formula & space group & case & method & remark & result \\
\hline
ordered PbTe0.25S0.25Se0.5(100) surface & I4/mmm, No. 139 & t_film = 9.2 Å & GGA-PBEsol & - & electron affinity (EA) 3.9 eV \\
FeB-type titanium monosilicide & - & point defect V$_{\mathrm{Ti}}^{0}$, Ti-rich case, periodic cell with 32 atoms & GGA-PBE & doubtful: it includes the strain energy of another functional's geometry & formation enthalpy 3.2 eV \\
ZnMg$_3$SiGeO$_8$ & P3m1, #156 & - & MACE-MPA-0+D3(BJ) (machine-learned potential) & - & Voigt–Reuss–Hill shear modulus 43.67 GPa; isotropic Young's modulus in the Voigt–Reuss–Hill (VRH) scheme 116.2 GPa; highest Γ-point phonon frequency of the simulation cell 914.5 cm⁻¹; Mg$_3$ZnSi$_2$O$_8$–Mg$_3$ZnGe$_2$O$_8$ mixing energy (P$\bar{3}$m1 endmembers as reference) -0.445 meV/atom; isotropic Poisson ratio (VRH) 0.331; v$_L$ (polycrystal) 6.566 km/s \\
rubidium potassium aluminum fluoride RbKAl$_2$F$_8$ & Cmmm, #65 & point defect F$_{\mathrm{i}}^{0}$, 24 atoms per supercell & GGA-PBEsol & - & total spin magnetic moment of the cell 1 μ_B; largest on-site spin moment 0.541 μ_B \\
hafnium zirconium nitride HfZrN$_2$ & I4$_1$/amd, #141 & (001)-oriented surface, 6.8 Å thick film & rev-vdW-DF2 & - & density of electronic states g(E) within roughly 0.2 eV on either side of the Fermi level 0.403 states/eV per atom \\
Au$_3$Cu$_3$Sn$_2$ intermetallic & Amm2, #38 & - & GGA-PBEsol & - & lattice constant a 4.401 Å; lattice parameter b 6.091 Å; lattice constant c 9.861 Å \\
Ge4SeS3 & - & sheet & HSE06 hybrid DFT & - & calculated band gap E$_g$ 1.7 eV \\
CoFe intermetallic & - & (001) thin film, thickness ≈ 8 Å, indexed as {110} in the underlying cubic cell, Ru substituted for the outermost Fe & GGA-PBEsol & - & density of electronic states g(E) within roughly 0.2 eV on either side of the Fermi level 1.078 states/eV per atom; near-E$_F$ spin polarization -32.47 %; largest on-site spin moment 2.704 μ_B \\